Simulation summary

compound, symmetry, case, functional, remark, result
shorted capacitor of wurtzite Al0.67Sc0.33N (0001) on Pt(111) and under Al(111), -, "8 cation planes thick, ordered alloy with zigzag chains of the rarer cation, fcc Pt and fcc Al strained to fit the film, abrupt single-domain model, polarized away from the top interface", TASK on r2SCAN+rVV10 geometries, the same calculation in HSE06 missed its lab check; an electrode reconstructed, electron barrier (interface that the polarization points away from) 1.41 eV; electron barrier (interface that the polarization points toward) 2.75 eV; hole barrier (interface that the polarization points away from) 2.70 eV; hole barrier (interface that the polarization points toward) 1.35 eV
reaction Ni(iPr-amd)2* → Ni(CH3CH(CH2)NC(CH3)NCH(CH3)CH3)(iPr-amd)* + H* on Al/Ni-terminated NiAl(110) precovered with 0.6 iPr-amd per nm², -, "1.64 nm² cell, iPr-amd: N,N'-diisopropylacetamidinate", r2SCAN+rVV10//rev-vdW-DF2, the same calculation in rev-vdW-DF2 missed its lab check on clean surfaces' barriers, energy of the transition state relative to the gas-phase reactant -1.02 eV
HfH2⁻ + F dissociation channel of isolated HfH2F⁻, -, -, ωB97M-V//ωB97X-D3(BJ), not checked against measurements, dissociation energy at 0 K 7.11 eV
"Ru-terminated CsCl-type RuSi(100) with a flat, clean surface", -, primitive surface cell, r2SCAN + Boltzmann transport, this method missed its lab check on pure metals, "diffuseness 1 - p of electron scattering (share of drift momentum lost, 0 if specular) 0.163; added resistivity times thickness per surface of a thick film 5.40 μΩ cm nm; diffuseness 1 - p of electron scattering (share of drift momentum lost, 0 if specular) (before relaxation) 0.069; added resistivity times thickness per surface of a thick film (if it were fully diffuse) 33.11 μΩ cm nm"
metathesis reaction ZrF4(g) + SiH3N(CH3)2(g) → Zr(N(CH3)2)F3(g) + SiH3F(g), -, -, collision-limit rate theory on PW6B95-D3(BJ)//ωB97X-D3(BJ), "not checked against measurements; no saddle was found, and the real rate may be far lower; a second search found a slower path, over a saddle", "log10 of an upper bound on the rate constant in cm³ molecule⁻¹ s⁻¹ (100 °C, high-pressure limit) -11.9; log10 of an upper bound on the rate constant in cm³ molecule⁻¹ s⁻¹ (200 °C, high-pressure limit) -11.3; log10 of an upper bound on the rate constant in cm³ molecule⁻¹ s⁻¹ (300 °C, high-pressure limit) -11.0; log10 of an upper bound on the rate constant in cm³ molecule⁻¹ s⁻¹ (400 °C, high-pressure limit) -10.7"
F on O's site in a stack of monoclinic ZrO2(010) between TiN(001) electrodes with 5.5 more O per nm², -, "7.3 Å from the electrode's outer plane at interface 1, in the monoclinic ZrO2, at a site bonded to 3 Zr, 9.2×10¹³ per cm²", DFT (r2SCAN), one site in one model, "charge state at the electrode's Fermi level 1 e; number of Bader electrons that the electrode gains from the defect 0.37; Bader charge of the F atom -0.81 e; length of the F atom's shortest bond, to Zr 2.17 Å"
4H-SiC, -, "(F_{C} + B_{C}) complex, 4H polytype, charge +2, Cs symmetry, local vibrational mode: the 2nd highest of 2, in a phonon gap", DFT (r2SCAN), -, "share of the mode's kinetic energy (on the defect's B) 0.28; share of the mode's kinetic energy (on a nearby C, the higher in share of 2 such) 0.16; share of the mode's kinetic energy (on a nearby C, the lower in share of 2 such) 0.11; share of the mode's kinetic energy (on a Si 1.97 Å from the defect's B) 0.07; share of the mode's kinetic energy (on a Si 1.91 Å from the defect's B, the higher in share of 2 such) 0.03; share of the mode's kinetic energy (on a Si 1.91 Å from the defect's B, the lower in share of 2 such) 0.02"
wurtzite GaN, #186, Si_{N} center, r2SCAN with HSE06 band edges, an unsure finite-size correction; the host's gap may be too narrow; this method missed its lab check, transition level above valence band (+5/+2) 0.67 eV; transition level below conduction band (+5/+2) 2.55 eV
CH3CH(CH2)CH3 ligand dissociation on Al/Ir-terminated IrAl(110) (Al(CH3CH(CH2)CH3)F* → AlF* + CH3CH(CH2)CH3*), -, -, harmonic transition-state theory on rev-vdW-DF2, this method missed its lab check on barriers, "log10 of the forward rate constant in s⁻¹ (200 °C) 5.9; log10 of the forward rate constant in s⁻¹ (300 °C) 7.0; log10 of the forward rate constant in s⁻¹ (400 °C) 7.8; log10 of the backward rate constant in s⁻¹ (300 °C, per site at unit coverages) 6.1"
"0.463 at.% Al-substituted Ge (Fd-3m, impurity density 2.0×10²⁰ cm⁻³)", -, "regularly spaced neutral dopants, constrained to the pristine r2SCAN cell, no SO coupling, CBM assigned to the L point", DFT (r2SCAN), not checked against measurements, number of free holes per dopant 1
wurtzite AlN with Zn on 16.7% of the cation sites and Hf on 16.7% of the cation sites, -, "(0001) film at +1% biaxial strain, one quasi-random Al32Zn8Hf8N48 cell", DFT (PBEsol), the same calculation in r2SCAN+rVV10 missed its lab check, electromechanical coupling kt² 18.5 %
low-density amorphous InGaZnO4 (5.24 g/cm³) with one O atom replaced by N, -, "on O site, pre-defect bond distances to Ga/Zn/In = 1.82/1.90/2.11 Å", DD-PBE0, "a learned potential made the glass; not checked against measurements, and a related check on crystals missed; a single hole may be bound too weakly; one site in one model", transition level below conduction band (+1/0) 2.16 eV; transition level above valence band (+1/0) 1.76 eV